[r2SCAN+rVV10] amorphous Si28B24N54C8H10 cell representing SiBCN with 8 at.% H, reaction B-C + H2 → B-H + H-C of one molecule with one B-C bond, at one 1.42 Å bond picked for a low product, with the attacked B bonded to 1 N and 1 C, and the leaving C to 1 B and 2 Si at angles of 117° and 125° to the bond, before the molecule comes (remark: the glass is a bond-switching model): atoms-in-molecules (AIM) charge on the B undergoing attack = 2.06 e, Bader charge on the leaving C atom = -2.62 e
[r2SCAN+rVV10] borophosphosilicate glass with three B and two P to 14 Si (modelled as Si28B6P4O75), reaction B-O + HCl → B-Cl + H-O of one molecule with one B-O bond, at one 1.37 Å bond picked for a low transition state, with the attacked B bonded to 3 O, and the leaving O to 1 B and 1 Si at an angle of 118° to the bond, at the transition state (remark: the glass is a bond-switching model; the attacked bond doesn't fully break): atoms-in-molecules (AIM) charge on the B undergoing attack = 2.35 e, Bader charge on the leaving O atom = -1.54 e, Bader charge on the Cl atom of the molecule = -0.63 e, Bader charge on the transferred H atom = 0.61 e
[r2SCAN+rVV10] trigonally bonded (sp²) a-BN, reaction B-N + NH3 → B-NH2 + H-N of one molecule with one B-N bond, initial state with the molecule next to one 1.48 Å bond chosen for a low-lying saddle point, target B bound to 3 N, departing N bound to 3 B at 102° and 143° from the bond (remark: the glass is a bond-switching model): atoms-in-molecules (AIM) charge on the B undergoing attack = 2.28 e, Bader charge on the leaving N atom = -2.23 e, Bader charge on the N atom of the molecule = -1.42 e, Bader charge on the transferred H atom = 0.46 e
[r2SCAN+rVV10] Si30B8O72 glass (a borosilicate with cation ratio B:Si = 4:15), reaction B-O + H2O → B-OH + H-O of one molecule with one B-O bond, at one 1.36 Å bond picked for a low transition state, with the attacked B bonded to 3 O, and the leaving O to 1 B and 1 Si at an angle of 141° to the bond, with the molecule beside it, before it reacts (remark: the glass is a bond-switching model): atoms-in-molecules (AIM) charge on the B undergoing attack = 2.45 e, Bader charge on the leaving O atom = -1.64 e, Bader charge on the O atom of the molecule = -1.30 e, Bader charge on the transferred H atom = 0.66 e